Calculations on F_i migration in gallium(III) antimonide-I (path: the lowest for long-range travel, charge -1) with r²SCAN (remark: not checked against measurements) yield a diffusion barrier at -1.5% volume change under isotropic (hydrostatic) strain of 0.677 eV, a diffusion barrier at +1.5% volume change under isotropic (hydrostatic) strain of 0.668 eV, a migration energy at -2% biaxial strain in the (001) plane for the most favorable orientation of 0.650 eV, a migration energy at -1% strain under uniaxial stress along [110], most favorable orientation of 0.655 eV and a migration energy at +1% strain under uniaxial stress along [110], most favorable orientation of 0.620 eV.
With RPBE//r2SCAN+rVV10, we obtain for the reaction N2H4(g) + H* → N2H3* + H2(g) (exchange with a surface group; the molecule's H atom bonds to the surface group's H atom, and the rest of the molecule stays on the surface) at a surface Al atom on H-covered AlN(0001) surface (H on three top atoms in four, 1.00 nm² cell) (remark: not checked against measurements; other bonds change too) a reaction energy from separated reactants to separated products of -2.40 eV, a reaction energy ΔEr before product desorption, referenced to the separated reactants of -2.48 eV and an E_des of the gas-phase product of 0.08 eV.
With r²SCAN, we obtain for an In atom (with a share of the trapped electrons; neighbours O at 2.13, 2.15, 2.34 and 2.54 Å; nearest metal In at 2.93 Å; 1.7 Å from the defect) at an O vacancy holding one H (charge -1; as H on metal; the missing O was bonded to 3 In; nearest metals In at 1.7 Å, In at 1.9 Å, In at 2.3 Å, Zn at 3.0 Å and In at 3.8 Å) in amorphous InZnO_x (In/Zn = 5/1) (remark: such values missed their lab check, which had only other elements; a learned potential made the glass; it may ionize in a larger cell; metals trap two of the electrons, and in HSE06 such forms are almost never as stable as charge +1; the sign means little, as η is near 1) a C_Q(¹¹⁵In) of -302 MHz and an electric field gradient asymmetry parameter of 0.91.
Calculations on a single F-for-O substitution in an amorphous oxide with cation composition In:Ga:Zn = 5:1:3 with DD-PBE0 (remark: a learned potential made the glass; not checked against measurements; the sites that gave a value needn't be typical; some of the neutral vacancies are shallow in r2SCAN, and may ionise in a larger cell) yield a standard deviation over sites of the Fermi level, counted upwards from the conduction band minimum, at which the ion takes two electrons and parts into a neutral O vacancy and a distant ion (charge +1) of 0.27 eV.
With RPBE, we obtain for lattice diffusion of W in fcc Rh (remark: the same calculation in r2SCAN missed its lab check) a ΔE_sub of W relative to the most stable W state there of 0.00 eV and an excess energy of the W_Rh–V_Rh defect complex over the most favorable W state there of 1.62 eV.
Calculations on H_i in a-In-Ga-Zn-O (In:Ga:Zn = 10:1:1) (177-atom sample no. 7, Fermi level at the conduction band minimum, against ½H2) with DD-PBE0 (remark: a learned potential made the glass; the activation energy is too high, to judge by measurements) yield a formation plus migration energy for long-range diffusion, from the lowest-energy site, charge state +1 of -0.03 eV.
Calculations on Mg at the coincidence interface of Ru(0001) with Ta-terminated WC-type TaN(0001) (one solute atom per 1.01 nm², matched at 16:13 surface cells, rotated by 13.9°, TaN strained by 2.2% and 2.2%) with r²SCAN (remark: this method missed its lab check; an idealized interface, with no sites tried inside the TaN; the host has moments that may be an artifact; the conductor would break within itself first) yield an effect of solute on work of separation, per solute atom, Rice-Wang (positive = cohesion-enhancing, negative = embrittling), TaN-side fracture surface carrying the solute of -1.23 eV and a solute effect on work of separation, ΔW_sep per unit area, solute on the TaN cleavage surface of -0.19 J m-2.
With r2SCAN+rVV10, we obtain for the reaction N-H* + Nb(OEt)5 → N-Nb(OEt)4* + EtOH (first ligand exchange) on β-Si3N4(0001) terminated with 6.0 NH2 and 6.0 NH groups per nm² (1.50 nm² cell) a TS bond length of the new H-O bond of 1.17 Å, a TS bond length of the new Nb-N bond of 2.18 Å, a TS bond length of the scissile N-H bond of 1.34 Å, a TS bond length of the scissile Nb-O bond of 2.27 Å and a lower limit on νi of the TS imaginary mode of 854 1/cm.
Calculations on the reaction SiH(CH3)3* → Si(CH3)3* + H* on Mo(110) precovered with 10.7 F per nm² (1.12 nm² cell) with harmonic transition-state theory on RPBE//rev-vdW-DF2 (remark: the layer has a lower arrangement that the search missed; the layer rearranges into a higher form than its reference, and a lower one may exist; any barrier to entering the layer is left out; may be too fast, as any rise to the separated fragments isn't counted) yield a log10 γ (reaction probability per gas-phase collision with the surface, no blocking by the layer, 300 °C) of -5.8.
With r2SCAN with a full core hole, we obtain for an O atom (neighbours Ga at 1.83 Å (which has 4 O), Ga at 1.85 Å (4 O), Zn at 2.14 Å (4 O); 3.19 Å from the defect) at an O vacancy (charge 0; the missing O was bonded to 1 In and 2 Zn; nearest metals Zn at 1.9 Å, Zn at 2.0 Å, Ga at 2.7 Å, In at 2.7 Å and Zn at 3.5 Å) in amorphous In-Ga-Zn-O (In:Ga:Zn = 1:1:2) (remark: such values missed their lab check; a learned potential made the glass) a shift in the O K-edge absorption threshold with respect to the same atom without the defect of 0.43 eV and an E_centroid(with defect) − E_centroid(without defect) for the same atom's O K-edge absorption of 0.20 eV.
With r²SCAN, we obtain for cleavage on the (110) plane of IrO2 (P42/mnm) (rutile-type structure) (remark: this method missed its lab check; may be of another magnetic state; leaves out plastic flow and lattice trapping) a mode I critical stress intensity factor from the Griffith criterion, minimized over crack-front directions of 0.91 MPa m^0.5 and a maximum Griffith mode-I fracture toughness over crack-front directions of 1.21 MPa m^0.5.
Calculations on V_O–H complex near the a-La2O3/a-SiO2 interface (3.1 Å into the amorphous La2O3 from interface 1) with HSE (remark: one site in one model; the glass itself may hold the carrier; this method missed its lab check) yield a thermodynamic transition level ε(+1/0) relative to the valence band maximum of amorphous La2O3 of 4.14 eV.